Within DFT (r2SCAN), the (10-11) face of Ra9Pd6O2 (R-3) is found to have a surface energy per unit area of 0.4 J/m2.

The (111) face of LiPt4CuZnAl (P4/mmm) was studied in DFT-PBEsol, where its surface energy per unit area equals 1.9 J/m2.

The (11-2) face of CaLa2SnO6 (P2_1/c) was studied in r²SCAN+rVV10, where its surface energy per unit area equals 1.3 J/m2.

Within DFT (r2SCAN), the (110) face of L12 PaIr3 is found to have a surface energy per unit area of 2.6 J/m2.

The (021) face of LuY4Co4Al3 (Pmc2_1) was studied in DFT (r2SCAN), where its surface energy per unit area equals 1.2 J/m2.

The (110) face of Ca4V2O9 (P-1) was studied in r²SCAN+U, where its surface energy per unit area equals 0.6 J/m2.

Within DFT (r2SCAN), the (21-31) face of CaCu5-type YCu5 is found to have a surface energy per unit area of 1.6 J/m2.

The (001) surface of Sr2Ga2Se5 (Pbca) was studied in r²SCAN+rVV10, where its surface energy per unit area equals 0.7 J/m2.

As measured, GaAs (zinc-blende, F-43m) has a surface energy of 0.86 J/m² ((110) face). Within DFT (r2SCAN), the (100) face of SC16 gallium arsenide is found to have a surface energy per unit area of 0.6 J/m2.

Within DFT (r2SCAN), the (130) face of LiZn3GaO5 (Pna2_1) is found to have a surface energy per unit area of 1.1 J/m2.

The (001) face of Sr4PtBO3N (P4/nmm) was studied in r²SCAN+rVV10, where its surface energy per unit area equals 0.8 J/m2.

The (112) face of NiCu5Ge2 (P4/mmm) (nonmagnetic calculation) was studied in DFT (r2SCAN), where its surface energy per unit area equals 1.1 J/m2.